Calculated properties

formula  space group  system  functional  remark  result
gaseous Co(OMe)2  -  name: dimethoxocobalt  binary-encounter-Bethe (BEB) theory on Hartree-Fock orbitals with an ωB97M-V threshold  not checked against measurements; Hartree-Fock's electronic state may differ from DFT's  maximum total EI cross section 11.6 Å²; E(σ_max) for electron-impact ionization 90 eV
low-density non-crystalline InGaZnO4 (mass density 5.53 g/cm³)  -  In atom (neighbours O at 2.05, 2.11 and 2.18 Å; nearest metal Zn at 3.30 Å; 2.51 Å from the defect) with the most spin in its sphere at an O vacancy holding one H (charge 0; as H on metal; the missing O was bonded to 3 In and 1 Ga; nearest metals Ga at 1.9 Å, In at 2.3 Å, In at 2.5 Å, In at 2.8 Å and In at 2.9 Å)  r²SCAN  a learned potential made the glass; this form is never the stable one in HSE06  l = 0 component of the spin population in the atom's PAW augmentation sphere 0.175 electrons; spin-up minus spin-down p occupancy of the atom's PAW sphere 0.112 electrons; on-site d spin population (PAW sphere) -0.006 electrons
isolated Ga atom dissolved in borosilicate glass (B/Si = 4/15)  -  q = +3, midgap Fermi level, mean over the most stable site in each supercell  DD-PBE0 on r²SCAN geometries  not checked against measurements; the glass is a bond-switching model  solution energy with a gas-phase Ga atom as reference 2.96 eV
amorphous indium gallium oxide with an atomic In:Ga ratio of 1:2  -  O vacancy (charge +1; the missing O was bonded to 1 In and 2 Ga; nearest metals Ga at 1.8 Å, Ga at 2.0 Å, In at 2.3 Å, In at 3.3 Å and Ga at 3.5 Å)  HSE06  not checked against measurements; a learned potential made the glass; it may ionize in a larger cell  energy relative to the average of the two neighboring charge states (positive if this form is never stable) 1.13 eV
aqueous oxidation of the Si-B bond of Si(OH)3-BH3⁻ (a cluster model of boron-doped silicon) by H2O2  -  oxidation by a one-step mechanism, 1 mol dm⁻³ etchant, 3 explicit water molecules added  DLPNO-CCSD(T)/CBS//B3LYP-D4 plus ωB97M-V/SMD solvation  this method missed its lab check; B3LYP-D4 and ωB97M-V disagree, so the saddle may be misplaced  maximum Gibbs energy rise from the reactants or any minimum to a later transition state at 25 °C 121.1 kJ mol⁻¹; log10 k (Eyring, per bond, k in s⁻¹, 25 °C, 1 M etchant) -8.4
bare Ru(0001)  -  reaction Hf(NMe2)4 → Hf(NMe2)3* + NMe2* (Hf(NMe2)4 = tetrakis(dimethylamido)hafnium) at a full inhibitor layer of methanesulfonic acid (bound by MeSO3H → CH3SO3* + ½ H2; 5.7 per nm²), less one molecule per cell,, 1.57 nm² cell, gas at 10 Pa  transition-state theory on optB88-vdW//r²SCAN+rVV10  not checked against measurements; from a constrained structure, not a true saddle; with estimated vibrations  log10 of the rate constant from the adsorbed state in s⁻¹ at 250 °C -32.5
amorphous In-Ga-Zn-O (In:Ga:Zn = 1:4:1)  -  O atom (bonded to 2 Ga and 1 Zn; 3.18 Å from the defect) at an O vacancy holding one H (charge +1; as H on metal; the missing O was bonded to 1 In and 2 Ga; nearest metals Ga at 1.9 Å, In at 2.5 Å, Ga at 2.9 Å, Ga at 2.9 Å and Ga at 3.3 Å)  r²SCAN  such values missed their lab check; a learned potential made the glass  ¹⁷O quadrupolar coupling constant C_Q 5.99 MHz; EFG asymmetry parameter η 0.20
gas-phase ion-pair dissociation e⁻ + HfOF2 → HfF2⁺ + O⁻ + e⁻  -  -  B2GP-PLYP-D3(BJ)//ωB97X-D3(BJ)  not checked against measurements  E_th (thermochemical, 0 K) 13.22 eV
Cu substituting for S in free-standing monolayer 2H-WS2  -  -  r²SCAN+rVV10 + SOC  such values missed their lab check  charge-state transition level (0/+1) referenced to the VBM 0.40 eV; charge-state transition level (0/+1) under the CBM 1.31 eV; absolute (+1/0) transition level (vacuum level = 0) -5.32 eV; charge-state transition level (-1/0) referenced to the VBM 1.49 eV; charge-state transition level (-1/0) under the CBM 0.22 eV; absolute (0/-1) transition level (vacuum level = 0) -4.23 eV
monoclinic GaNiLa  P2_1/c  r2SCAN-relaxed structure, a < b < c  r²SCAN  -  ρλ product (constant mean free path, from the direction-averaged conductivity) 30.9 ×10⁻¹⁶ Ω m²
chlorine-passivated (2×1) reconstruction of the germanium (001) surface, outside the reaction site  -  reaction SiH2Cl2(g) → SiH2Cl* + Cl* (dissociative adsorption) at the two atoms of one dimer (bare Ge and bare Ge), 2.56 nm² surface cell  r²SCAN+rVV10  -  Si-Ge bond length of the newly formed bond in the product 2.40 angstrom; Cl-Ge bond length of the newly formed bond in the product 2.16 angstrom
atomically smooth, adsorbate-free ZrAl(001) with the CrB structure  -  minimal surface repeat unit  r²SCAN + Boltzmann transport  this method missed its lab check on pure metals  complement of the specularity parameter, 1 - p (0 for specular scattering) 0.057; (ρ_film − ρ_0)·t/2 for a thick film with two identical surfaces, averaged over current directions 1.27 μΩ cm nm; Δρ·d per surface, thick-film limit, I ∥ [100] 0.37 μΩ cm nm; Δρ·d per surface, thick-film limit, I ∥ [010] 2.17 μΩ cm nm; diffuse scattering fraction 1 - p before relaxation (0 for specular scattering) 0.065; (ρ − ρ_bulk)·d per surface of a thick film in the fully diffuse limit 22.35 μΩ cm nm